Calculations on La4Pt3Ag in Pmm2 with r2SCAN yield a La 5d partial density of states at the Fermi level per eV per La atom of 1.02, a La 4f partial density of states at the Fermi level per eV per La atom of 0.10, a Pt 5d partial density of states at the Fermi level per eV per Pt atom of 0.12 and an Ag 4d partial density of states at the Fermi level per eV per Ag atom of 0.042. With r2SCAN+rVV10 shifted to the HSE06 gap, we obtain for Ag2PuBr6 in P21/c an index of refraction along b at a wavelength of 589 nm of 1.92, an index of refraction at 589 nm along a principal axis tilted 24° from a of 1.99 and a refractive index n for 589 nm light polarised at 56° to the c axis of 2.16.